formula; case; theory; remark; result
gaseous WOS⁻; quartet, anion of: oxosulfidotungsten; ωB97X-D3(BJ); -; "q_Hirshfeld(W) 0.06 e; q_Hirshfeld(O) -0.47 e; q_Hirshfeld(S) -0.59 e; Hirshfeld spin population on the W atom 2.94; Hirshfeld spin population on the O atom 0.01; Hirshfeld spin population on the S atom 0.05"
gaseous AlCl(OtBu); name: (tert-butoxo)chloroaluminium; PBE0-D3(BJ)//ωB97X-D3(BJ); not checked against measurements; "VIE 8.40 eV; adiabatic IP (cation undergoes rearrangement) 6.99 eV; electron affinity at the fixed neutral geometry 1.31 eV; AEA 1.82 eV; E(neutral) − E(anion) at the anion's equilibrium geometry 2.36 eV"